First-principles data

[r²SCAN+rVV10] MoV4Ni2O15(001) surface (C2/m, #12): depth of the valence band maximum below the vacuum level in semilocal DFT = 6.57 eV, electron affinity χ from a semilocal functional = 4.75 eV
[r²SCAN+rVV10] Ba6BiAlB6O18(3-2-12) surface (R-3, #148), against: Si (remark: about 0.6 eV less on a face of like energy): depth of the valence band maximum below the vacuum level in semilocal DFT = 5.45 eV, electron affinity χ from a semilocal functional = 0.95 eV
[r²SCAN+rVV10] HfY2CaRb4O8(001) surface (Cmce, #64): depth of the valence band maximum below the vacuum level in semilocal DFT = 1.47 eV, electron affinity χ from a semilocal functional = -2.65 eV
[r²SCAN+U+rVV10] MnO5S(110) surface (C2/c, #15) (remark: edges about 0.9 eV higher on a face of like energy): depth of the valence band maximum below the vacuum level in semilocal DFT = 8.72 eV, electron affinity χ from a semilocal functional = 7.68 eV
[r²SCAN+rVV10] Zn2Cd7S8Cl2(001) surface (P-4m2, #115): depth of the valence band maximum below the vacuum level in semilocal DFT = 7.17 eV, electron affinity χ from a semilocal functional = 5.34 eV
[r²SCAN+rVV10] Ge3Se5F2(001) surface (P-1, #2): depth of the valence band maximum below the vacuum level in semilocal DFT = 7.43 eV, electron affinity χ from a semilocal functional = 5.80 eV
[r²SCAN+rVV10] Li2GeSe2S (Cmc21), (100) surface, against: water: depth of the valence band maximum below the vacuum level in semilocal DFT = 5.84 eV, electron affinity χ from a semilocal functional = 3.67 eV
[r²SCAN] sodium disilicate (Na2Si2O5) (Pbcm, #57), (100) face: depth of the valence band maximum below the vacuum level in semilocal DFT = 5.87 eV, electron affinity χ from a semilocal functional = 0.78 eV
[r²SCAN+rVV10] scandium chromate (Sc2Cr3O12) (Fmm2, #42), (010) face: depth of the valence band maximum below the vacuum level in semilocal DFT = 9.00 eV, electron affinity χ from a semilocal functional = 7.18 eV
[r²SCAN+rVV10] BiY3S6(001) surface (C2/m, #12): depth of the valence band maximum below the vacuum level in semilocal DFT = 7.21 eV, electron affinity χ from a semilocal functional = 5.07 eV
[r²SCAN+rVV10] RbBa2PCl2 (P-3m1), (01-12) surface: depth of the valence band maximum below the vacuum level in semilocal DFT = 3.06 eV, electron affinity χ from a semilocal functional = 1.46 eV
[r²SCAN+rVV10] Sr4YBi2AlO12 (P-1), (001) surface, against: water (remark: from the mean of two faces 1.7 eV apart): depth of the valence band maximum below the vacuum level in semilocal DFT = 5.18 eV, electron affinity χ from a semilocal functional = 3.15 eV
[r²SCAN+rVV10] Bi2SF4(0001) surface (R-3m, #166), atoms: as cut: depth of the valence band maximum below the vacuum level in semilocal DFT = 7.70 eV, electron affinity χ from a semilocal functional = 4.95 eV
[r²SCAN+rVV10] Cd2PCl(101) surface (I-42d, #122) (remark: from the mean of two faces 0.4 eV apart): depth of the valence band maximum below the vacuum level in semilocal DFT = 5.85 eV, electron affinity χ from a semilocal functional = 4.40 eV
[r²SCAN+rVV10] ordered Cs2NiTe2.5S0.5(-111) surface (P1, #1) (remark: a learned potential puts a cut that couldn't be used 0.10 J/m² lower): depth of the valence band maximum below the vacuum level in semilocal DFT = 3.55 eV, electron affinity χ from a semilocal functional = 2.84 eV
[r²SCAN+rVV10] TlGaO2(OH)2 (Pmn21), (010) surface: depth of the valence band maximum below the vacuum level in semilocal DFT = 7.38 eV, electron affinity χ from a semilocal functional = 5.92 eV